Relaxed structures from a DFT study of these cases:
- the reaction NiCl2* + N2H4(g) → NiCl2(N2H4)* at the added Ni atom (originally bonded to 3 Ni) on Ni(111) with an adatom
- the reaction NiCl2(N2H4)* → NiCl2(N2H4)(g) at the added Ni atom (originally bonded to 3 Ni) on Ni(111) with an adatom
- the reaction Ni* + 2 HCl(g) + N2H4(g) → NiCl2(N2H4)(g) + H2(g) at the added Ni atom (originally bonded to 3 Ni) on Ni(111) with an adatom
- the etch reaction Ni(s) + 2 HCl(g) + N2H4(g) → NiCl2(N2H4)(g) + H2(g) of bulk Ni (Fm-3m)
- the added Ni atom (originally bonded to 3 Ni) carrying 2 Cl on Ni(111) with an adatom
- the added Ni atom (originally bonded to 3 Ni) carrying 2 Cl and 1 N2H4 on Ni(111) with an adatom

They can include metastable forms and reference structures, such as a clean host or a free molecule. Learned potentials proposed many of the starting structures, and made any amorphous part.

A slab (Cl2H4N2Ni76, net moment 58 μB), relaxed in r2SCAN+rVV10 with the first 25 atoms held:
84
Lattice="12.2514 0 0 6.1257 10.61 0 0 0 25" pbc="T T F"
Ni 1.225 0.707 6
Ni 3.675 0.707 6
Ni 6.126 0.707 6
Ni 8.576 0.707 6
Ni 11.026 0.707 6
Ni 2.45 2.829 6
Ni 4.901 2.829 6
Ni 7.351 2.829 6
Ni 9.801 2.829 6
Ni 12.251 2.829 6
Ni 3.675 4.951 6
Ni 6.126 4.951 6
Ni 8.576 4.951 6
Ni 11.026 4.951 6
Ni 13.477 4.951 6
Ni 4.901 7.073 6
Ni 7.351 7.073 6
Ni 9.801 7.073 6
Ni 12.251 7.073 6
Ni 14.702 7.073 6
Ni 6.126 9.195 6
Ni 8.576 9.195 6
Ni 11.026 9.195 6
Ni 13.477 9.195 6
Ni 15.927 9.195 6
Ni 2.447 1.417 7.973
Ni 4.897 1.417 7.966
Ni 7.36 1.422 8.001
Ni 9.804 1.417 7.981
Ni 12.242 1.424 8.002
Ni 3.671 3.538 7.977
Ni 6.123 3.541 7.981
Ni 8.569 3.531 7.962
Ni 11.043 3.53 7.981
Ni 13.472 3.54 7.979
Ni 4.906 5.66 7.982
Ni 7.375 5.668 8.007
Ni 9.796 5.654 8.013
Ni 12.256 5.658 7.972
Ni 14.703 5.66 7.977
Ni 6.134 7.779 7.976
Ni 8.583 7.758 7.999
Ni 11.026 7.791 7.951
Ni 13.477 7.779 7.974
Ni 15.93 7.78 7.976
Ni 7.355 9.901 7.98
Ni 9.799 9.902 7.981
Ni 12.25 9.908 7.975
Ni 14.702 9.903 7.98
Ni 17.156 9.903 7.979
Ni 7.315 4.238 9.94
Ni 9.788 4.2 9.924
Ni 11.085 6.433 9.902
Ni 9.819 8.514 9.949
Ni 12.264 8.508 9.947
Ni 15.93 10.572 9.945
Ni 2.45 0.012 9.956
Ni 4.901 0.012 9.957
Ni 1.236 2.133 9.954
Ni 3.67 2.128 9.957
Ni 6.101 2.117 9.957
Ni 8.546 2.099 9.995
Ni 11.05 2.098 10.017
Ni 4.886 4.245 9.959
Ni 14.698 4.249 9.953
Ni 12.262 4.287 9.977
Ni 3.676 6.368 9.962
Ni 6.116 6.37 9.96
Ni 13.492 6.374 9.968
Ni 4.906 8.482 9.955
Ni 7.351 8.497 9.956
Ni 14.705 8.482 9.958
Ni 6.139 10.6 9.958
Ni 13.47 10.599 9.955
Ni 8.595 6.365 10.119
Ni 10.648 5.314 11.803
Cl 9.785 2.646 11.904
Cl 8.748 6.385 12.395
H 13.341 4.175 12.601
H 12.212 3.229 13.231
N 12.765 4.06 13.439
N 11.809 5.169 13.379
H 12.368 6.015 13.462
H 11.28 5.117 14.248

A slab (Cl2H4N2Ni76, net moment 57.6 μB), relaxed in r2SCAN+rVV10 with the first 25 atoms held:
84
Lattice="12.2514 0 0 6.1257 10.61 0 0 0 25" pbc="T T F"
Ni 1.225 0.707 6
Ni 3.675 0.707 6
Ni 6.126 0.707 6
Ni 8.576 0.707 6
Ni 11.026 0.707 6
Ni 2.45 2.829 6
Ni 4.901 2.829 6
Ni 7.351 2.829 6
Ni 9.801 2.829 6
Ni 12.251 2.829 6
Ni 3.675 4.951 6
Ni 6.126 4.951 6
Ni 8.576 4.951 6
Ni 11.026 4.951 6
Ni 13.477 4.951 6
Ni 4.901 7.073 6
Ni 7.351 7.073 6
Ni 9.801 7.073 6
Ni 12.251 7.073 6
Ni 14.702 7.073 6
Ni 6.126 9.195 6
Ni 8.576 9.195 6
Ni 11.026 9.195 6
Ni 13.477 9.195 6
Ni 15.927 9.195 6
Ni 2.445 1.417 7.987
Ni 4.901 1.413 7.965
Ni 7.353 1.413 7.977
Ni 9.819 1.424 8.007
Ni 12.243 1.42 7.983
Ni 3.676 3.534 7.977
Ni 6.129 3.537 7.981
Ni 8.572 3.532 7.962
Ni 11.024 3.534 7.981
Ni 13.468 3.543 7.985
Ni 12.255 5.643 7.995
Ni 4.905 5.658 7.982
Ni 7.37 5.665 8.001
Ni 9.79 5.668 7.986
Ni 14.704 5.657 7.972
Ni 6.131 7.779 7.98
Ni 8.582 7.76 7.997
Ni 11.028 7.776 7.971
Ni 13.478 7.779 7.97
Ni 15.928 7.781 7.976
Ni 7.355 9.9 7.983
Ni 9.804 9.898 7.976
Ni 12.251 9.903 7.974
Ni 14.703 9.905 7.979
Ni 17.154 9.904 7.978
Ni 8.559 2.115 9.948
Ni 9.769 4.242 9.887
Ni 2.473 4.255 9.945
Ni 11.051 6.386 9.929
Ni 12.261 8.495 9.94
Ni 4.908 0.003 9.956
Ni 1.254 2.109 9.954
Ni 3.689 2.12 9.954
Ni 6.121 2.114 9.958
Ni 11.023 2.116 10.033
Ni 4.902 4.242 9.96
Ni 7.337 4.224 9.952
Ni 12.254 4.263 10.022
Ni 6.112 6.367 9.956
Ni 13.498 6.381 9.952
Ni 15.927 6.37 9.962
Ni 7.348 8.496 9.956
Ni 9.818 8.506 9.95
Ni 14.704 8.487 9.961
Ni 17.149 8.487 9.955
Ni 6.13 10.592 9.954
Ni 8.586 10.606 9.959
Ni 13.477 10.607 9.959
Ni 15.923 10.599 9.962
Ni 8.581 6.367 10.096
Ni 10.649 5.191 11.91
Cl 11.808 3.114 12.022
Cl 8.714 6.242 12.365
H 12.081 7.972 12.611
H 12.804 5.958 12.983
N 11.834 6.107 13.254
H 10.687 7.719 13.369
N 11.689 7.549 13.455
H 11.756 5.698 14.183

A slab (Cl2H4N2Ni76, net moment 57.6 μB), relaxed in r2SCAN+rVV10 with the first 25 atoms held:
84
Lattice="12.2514 0 0 6.1257 10.61 0 0 0 25" pbc="T T F"
Ni 1.225 0.707 6
Ni 3.675 0.707 6
Ni 6.126 0.707 6
Ni 8.576 0.707 6
Ni 11.026 0.707 6
Ni 2.45 2.829 6
Ni 4.901 2.829 6
Ni 7.351 2.829 6
Ni 9.801 2.829 6
Ni 12.251 2.829 6
Ni 3.675 4.951 6
Ni 6.126 4.951 6
Ni 8.576 4.951 6
Ni 11.026 4.951 6
Ni 13.477 4.951 6
Ni 4.901 7.073 6
Ni 7.351 7.073 6
Ni 9.801 7.073 6
Ni 12.251 7.073 6
Ni 14.702 7.073 6
Ni 6.126 9.195 6
Ni 8.576 9.195 6
Ni 11.026 9.195 6
Ni 13.477 9.195 6
Ni 15.927 9.195 6
Ni 2.444 1.418 7.987
Ni 4.9 1.414 7.966
Ni 7.353 1.414 7.975
Ni 9.818 1.424 8.008
Ni 12.243 1.42 7.983
Ni 3.676 3.534 7.977
Ni 6.128 3.537 7.98
Ni 8.572 3.533 7.961
Ni 11.024 3.535 7.981
Ni 13.468 3.543 7.985
Ni 12.254 5.643 7.995
Ni 4.905 5.658 7.982
Ni 7.369 5.666 8.001
Ni 9.789 5.668 7.986
Ni 14.705 5.657 7.972
Ni 6.13 7.78 7.98
Ni 8.582 7.761 7.997
Ni 11.028 7.777 7.971
Ni 13.478 7.78 7.97
Ni 15.928 7.781 7.976
Ni 7.355 9.901 7.983
Ni 9.804 9.898 7.976
Ni 12.251 9.904 7.973
Ni 14.703 9.906 7.978
Ni 17.154 9.904 7.978
Ni 8.559 2.115 9.947
Ni 9.769 4.242 9.885
Ni 2.473 4.257 9.945
Ni 11.051 6.386 9.928
Ni 12.261 8.496 9.939
Ni 4.907 0.004 9.957
Ni 1.253 2.11 9.954
Ni 3.688 2.12 9.954
Ni 6.12 2.115 9.957
Ni 11.023 2.116 10.033
Ni 4.901 4.243 9.959
Ni 7.337 4.225 9.951
Ni 12.253 4.264 10.023
Ni 6.111 6.368 9.956
Ni 13.497 6.381 9.951
Ni 15.926 6.371 9.961
Ni 7.348 8.497 9.956
Ni 9.818 8.506 9.951
Ni 14.704 8.489 9.961
Ni 17.148 8.488 9.955
Ni 6.13 10.593 9.954
Ni 8.586 10.606 9.96
Ni 13.477 10.608 9.958
Ni 15.924 10.6 9.962
Ni 8.58 6.367 10.096
Ni 10.65 5.189 11.907
Cl 11.804 3.111 12.024
Cl 8.713 6.236 12.364
H 12.082 7.977 12.597
H 12.805 5.966 12.971
N 11.835 6.114 13.244
N 11.688 7.556 13.441
H 10.686 7.725 13.351
H 11.761 5.707 14.174
